First-principles data

Q: What does r²SCAN give for an O atom (bonded to 2 In and 1 Zn; 3.53 Å from the defect) at interstitial H (charge +1; as a hydroxyl; nearest metals In at 2.6 Å, Zn at 2.7 Å, In at 2.7 Å, In at 2.7 Å and In at 2.8 Å) in amorphous InGaZnO_x (In/Ga/Zn molar ratio 2/1/2) (remark: not checked against measurements; a learned potential made the glass; without the cell's charged background, about 0.2 eV higher per unit of positive charge; with the core hole its sign may differ)?
A: The initial-state O 1s core-level shift (CLS) from the mean O binding energy in the defect-free film is -0.41 eV and the O 1s binding energy shift in the initial-state approximation, relative to the same atom without the defect is 0.09 eV.

Task: estimate the r2SCAN+rVV10//rev-vdW-DF2 result for the reaction Cu(cyclo[CH2CH2CHCHCH2CHCHCH])(hfac)* → Cu(hfac)* + cyclo[CH2CH2CHCHCH2CHCHCH]* on Cu(111) (hfac: hexafluoroacetylacetonate) (remark: the same calculation in rev-vdW-DF2 missed its lab check; no saddle, as the path falls straight to the products; the top lies below the separated reactants or products).
Answer: top of the proposed energy profile, referenced to the adsorbed reactant -0.02 eV

Task: estimate the RPBE//rev-vdW-DF2 result for the dissociation of adsorbed Si2H6 to adsorbed SiH3SiH2 and H on Rh(111) with 1.9 preadsorbed acetylacetonate ligands per nm² (1.57 nm² cell, acac: acetylacetonate) (remark: a bond is so stretched that an adsorbate may be little more than its pieces; an adsorbed state may be short-lived; the saddle is mainly another motion than the bond's breaking).
Answer: reverse E_a relative to isolated adsorbed products 4.13 eV

Task: estimate the r2SCAN+rVV10 result for the reaction SiHSiH3(g) + H* → SiH2(SiH3)* (insertion in a surface bond) at a surface Si atom at a step's edge on H-terminated Si(001)-(2×1) with nonrebonded SB steps (4.73 nm² cell).
Answer: Si–Si distance for the bond formed in the reaction, in the product 2.37 Å and r(Si-H), bond formed, in the product geometry 1.50 Å

Q: What does B3LYP-D4/C-PCM with no outer waters give for [LaF5]2- (solvent: water) (trigonal bipyramidal, singlet)?
A: The ZPVE is 12.2 kJ/mol, the harmonic frequency of the symmetric lanthanum–ligand stretching mode is 362 1/cm and the La coordination number is 5.

Task: estimate the detailed balance with unit sticking on optB88-vdW//rev-vdW-DF2 result for CpAl(CH3CH(CH2)CH3)2 on Al/Ir-terminated IrAl(110) (remark: the same calculation in rev-vdW-DF2 missed its lab check on binding energies).
Answer: log10 of the desorption rate constant in s⁻¹ at 200 °C -10.2, log10 of the desorption rate constant in s⁻¹ at 300 °C -4.7 and log10 of the desorption rate constant in s⁻¹ at 400 °C -0.8

Q: What does r²SCAN give for an O atom (bonded to 1 In, 2 Ga and 1 Zn; 3.09 Å from the defect) at interstitial H (charge +1; as a hydroxyl; nearest metals Ga at 2.6 Å, Zn at 2.6 Å, Ga at 2.6 Å, Ga at 2.9 Å and Ga at 3.3 Å) in amorphous In-Ga-Zn oxide (In:Ga:Zn = 2:3:1) (remark: not checked against measurements; a learned potential made the glass; without the cell's charged background, about 0.2 eV higher per unit of positive charge; with the core hole its sign may differ)?
A: The initial-state O 1s core-level shift (CLS) from the mean O binding energy in the defect-free film is 0.58 eV and the O 1s binding energy shift in the initial-state approximation, relative to the same atom without the defect is 0.40 eV.

Q: What does PBEsol ΔSCF on r2SCAN+rVV10 geometries give for an F atom (bonded to Al of the surface) of reacted XeF2 (split into Xe (with no bond to the surface) and 2 × F (on Al)) on a-Al2O3 (7.2 F/nm²) (coverage 0.90 per nm²) (remark: not checked against measurements; one small patch, and a learned potential made the glass; the surface is metastable, as it has a lower form; other products may be lower)?
A: The F 1s CLS vs. Xe-bonded F in gas-phase XeF2 is -0.80 eV.

Task: estimate the RPBE result for Zr at the coincidence interface of Cu(111) with bcc Ta(110) (one solute atom per 0.78 nm², matched at 14:10 surface cells, rotated by 10.2°, Ta strained by 3.1% and -2.7%) (remark: not checked against measurements; an idealized interface, with no sites tried inside the Ta).
Answer: ΔE_seg for the most stable segregation site, bulk Cu substitutional reference (negative = attractive) -0.48 eV

Task: estimate the r2SCAN+rVV10 on rescaled r2SCAN geometries result for interstitial O in Zr (P63/mmc) (under 1 bar each of H2O and H2, if no compound forms) (remark: the same calculation in r2SCAN missed its lab check on heats of solution; beyond the dilute limit, so only a formal value).
Answer: log₁₀ c_eq (dissolved O atoms per host atom, T = 100 °C) 50.3, log₁₀ c_eq (dissolved O atoms per host atom, T = 400 °C) 27.0 and log₁₀ c_eq (dissolved O atoms per host atom, T = 800 °C) 16.3

Task: estimate the r2SCAN-D4/SMD//B3LYP-D4 result for the reaction H2O + SnH3(GeH3) → GeH3(OH) + SnH4 in aqueous solution (undissociated molecules at 1 mol/L in pure water, no explicit solvent) (remark: checked against only a few measurements).
Answer: ΔG_rxn at 25 °C 19.7 kJ/mol

Task: estimate the transition-state theory on rev-vdW-DF2//r2SCAN+rVV10 result for the reaction O-H* + HfCp(OMe)3 → O-Hf(OMe)3* + CpH (HfCp(OMe)3 = (cyclopentadienyl)trimethoxohafnium) at a full inhibitor layer of bis(dimethylamino)dimethylsilane (bound by SiMe2(NMe2)2 + H* → SiC4H12N* + C2H7N; 1.7 per nm²) on a-HfO2 (6.7 OH/nm²) (1.19 nm² cell, gas at 10 Pa) (remark: not checked against measurements; one patch of a glass that a learned potential made; with estimated vibrations).
Answer: log10 of net reaction events per site per second at 150 °C, disregarding competing reactions -14.5, log10 of net reaction events per site per second at 250 °C, disregarding competing reactions -13.3 and log10 of net reaction events per site per second at 350 °C, disregarding competing reactions -12.4

Task: estimate the LDA result for wurtzite Al0.67Sc0.33N carrying Ti on the cation sublattice at 2.08% site occupancy and C on the anion sublattice at 2.08% site occupancy (stress-free, one quasi-random Al31Sc16TiCN47 cell) (remark: the same calculation in r2SCAN+rVV10 missed its lab check).
Answer: ε_∞,⊥ 5.53 and extraordinary component of the high-frequency dielectric tensor, E ∥ c 5.84

Q: What does r²SCAN give for C on O's site next to interstitial H in monoclinic ZrO2 (P21/c) (charge +1, at a 3-fold site of O, C1 symmetry)?
A: The d(H–C) at the defect is 1.089 Å and the total spin magnetic moment is 0 μB.

Q: What does HSE06 on r2SCAN+rVV10 geometries give for h-BN-like ZnO with 33.3% Mg substitution on the cation sublattice, layers constrained to be planar (clamped to the wurtzite phase's (0001) plane at +2% biaxial strain, one quasi-random Zn32Mg16O48 cell) (remark: this method missed its lab check)?
A: The calculated energy gap (counting any defect levels) is 3.62 eV.

Task: estimate the PBEsol on r2SCAN+rVV10 geometries result for a vacuum-separated Hf0.5Zr0.5O2 (112) slab containing 8 cation planes and constructed from the tetragonal structure (space group P42/nmc) (indexed on a 3.6 × 3.6 × 5.2 Å cell, Hf and Zr in alternate planes, with 4 H2O taken up on each face per 37 Å² cell) (remark: the same calculation in r2SCAN+rVV10 missed its lab check; it may have no barrier to the lower form; only metastable).
Answer: E_surf (mean of both faces, relative to the crystal and free H2O at 0 K) -0.66 J m⁻²

Task: estimate the r2SCAN + a Boltzmann size-effect model result for CrB-type VB (Cmcm) ((110) top surface, current in that plane and perpendicular to [001], single crystal with fully diffuse surfaces) (remark: not checked against measurements; its bulk resistivity comes from a calculation that missed its lab check).
Answer: 295 K resistivity of a 5 nm-thick film 19.9 uOhm cm, 295 K resistivity of a 10 nm-thick film 14.7 uOhm cm and 295 K resistivity of a 20 nm-thick film 11.9 uOhm cm

Task: estimate the scalar-relativistic LDA result for an isolated pair of neutral Li and V atoms (lowest electronic state found, spin-unrestricted) (remark: unlike r2SCAN's).
Answer: difference between the numbers of majority- and minority-spin electrons at 0.25 Å 0.00, difference between the numbers of majority- and minority-spin electrons at 0.3 Å 0.00, difference between the numbers of majority- and minority-spin electrons at 1.1 Å 0.00, difference between the numbers of majority- and minority-spin electrons at 1.2 Å 0.00 and difference between the numbers of majority- and minority-spin electrons at 1.3 Å 4

Task: estimate the LAK on r2SCAN geometries result for Cl-doped In2O3 (Ia-3, 9.5×10²⁰ cm⁻³, 2.08% of O sites substituted) (periodic array of neutral dopants, at the undoped r2SCAN lattice, no spin-orbit coupling) (remark: not checked against measurements).
Answer: electron–dopant coupling strength (RMS matrix element × cell volume, Δk = 0.62 Å⁻¹, 1.21 eV from the CB edge) 15 eV Å³

Task: estimate the r²SCAN result for an O atom (bonded to 1 In, 1 Ga and 1 Zn at 1.82 to 2.08 Å) in amorphous InGaZnO4 of low density (5.53 g/cm³) (defect-free, quenched sample 7) (remark: such values missed their lab check; a learned potential made the glass; the sign means little, as η is near 1).
Answer: ¹⁷O quadrupolar coupling constant C_Q -4.48 MHz and EFG tensor asymmetry 0.94

Task: estimate the r2SCAN+rVV10 result for silicon-doped Hf0.5Zr0.5O2, monoclinic P21/c polymorph, 9.38% cation-site doping (stress-free, one quasi-random Zr15Hf14Si3O64 cell) (remark: the monoclinic phase is strongly distorted).
Answer: average Bader charge of Si 3.30 e, average Bader charge of Hf 2.73 e, average Bader charge of Zr 2.68 e and average Bader charge of O -1.38 e

Q: What does optB88-vdW//rev-vdW-DF2 give for the reaction BH3* + Cl* → BH2* + HCl* on Mo(110) precovered with 8.9 Cl per nm² (1.12 nm² cell) (remark: the same calculation in rev-vdW-DF2 missed its lab check on clean surfaces' barriers; the layer rearranges into a higher form than its reference, and a lower one may exist)?
A: The E_a relative to separately adsorbed reactants is 1.14 eV and the reverse E_a relative to isolated adsorbed products is 0.84 eV.

Task: estimate the transition-state theory on r2SCAN+rVV10 (no better than guessing on published processes) result for the initial uptake of bis(cyclopentadienyl)ruthenium after the inhibitor butanal (100 Pa; a layer with a one-molecule gap in each cell wherever it stays) on bare Ru(0001) versus amorphous SiO2 with 4.1 OH per nm² (precursor at 10 Pa) (remark: this method missed its lab check on sticking probabilities; first steps on ideal surfaces, not a film's selectivity; one patch of a glass that a learned potential made; the slab has a lower form; this approach missed its lab check on selectivity; uptake on Ru(0001) may be too high).
Answer: log10(R_Ru(0001)/R_SiO2) for uptake at 150 °C 18.2, log10(R_Ru(0001)/R_SiO2) for uptake at 250 °C 14.6 and log10(R_Ru(0001)/R_SiO2) for uptake at 350 °C 12.2

Q: What does rev-vdW-DF2 give for the elementary step CH3CH(CH)NC(CH3)NCH(CH2)CH3* + O* → CH3CH(CH)NC(CH3)NCH(CH)CH3* + OH* on Co(0001) (remark: the barrier may be far too high, as the path may not begin at the reactant's lowest pose)?
A: The d_TS(C-H), breaking bond is 1.53 Å, the H–O distance in the transition state, forming bond is 1.27 Å, the magnitude of the TS imaginary frequency with the slab atoms held fixed is 1630 1/cm, the q_Bader(ads) at the TS is -2.09 e and the zero-point energy contribution to the forward activation barrier is -0.16 eV.